First-principles data

Mo1 S2 Se2 V1 (space group P3m1, No. 156), under 1 GPa / r2SCAN+D3(BJ) (remark: without LO-TO splitting) / highest optical phonon frequency at Γ: 441 cm-1
ordered Cd₀.₅Mg₀.₅S₀.₅Se₀.₅ (space group Pmm2, No. 25) / DFT-PBEsol / computed bandgap: 1.58 eV
B1 Bi1 O4 Sr1 (space group C2/m, No. 12) / DFT (r2SCAN) (remark: doubtful: two programs disagree under PBEsol) / computed bandgap: 3.68 eV
ordered Cd₀.₇₅Hg₀.₂₅SbAs₀.₂₅P₀.₇₅ (space group Cm, No. 8) / hybrid DFT (HSE06) / volume: 24.1 Å³ per atom
barium hafnium tin oxide Ba₄Hf₃SnO₁₂ (space group P4/mmm, No. 123) / MACE-MPA-0 (machine-learned potential) / enthalpy of formation: -3.23 eV/atom
HgSn4Se5 (space group I4/m) / DFT (LDA) / density of states within about 0.2 eV of the Fermi energy: 0.291 states/eV per atom
In4 N1 Sb3 (space group Amm2, No. 38) / hybrid DFT (HSE06) / density of states within about 0.2 eV of the Fermi energy: 0.222 states/eV per atom
intermetallic HfAuCu₄ (space group F4̄3m, No. 216) / PET-OMat-S (machine-learned potential) (remark: without LO-TO splitting) / highest optical phonon frequency at Γ: 335 cm-1